The band of the O-H stretch of weakly hydrogen-bonded OH bonded to Si (one mode per cell) at the reacting site before the step Hf-O-H* + ZnEt2 → Hf-O-ZnEt* + C2H6 (earlier: HfCl4 binds at O-H and loses Cl as HCl, then H2O replaces the grafted group's Cl with OH, releasing HCl (three times)) on α-cristobalite SiO2(101) with 4.9 single silanols per nm² (1.6 nm² cell) was studied in DFT-PBEsol, where its mean bond length ⟨r⟩ of the stretching bonds equals 0.978 Å.